Simulation summary

optB88-vdW run on NaMoTl₂F₆ (space group No. 225), substitutional Ge on the Tl site (GeTl), 1 in every 8 substituted (remark: doubtful: the moment doesn't fit the electron count, so bands are partly filled on this k-mesh) finished: total magnetic moment per cell = 11.89 μ_B, largest single-site spin moment (m_max) = 2.364 μ_B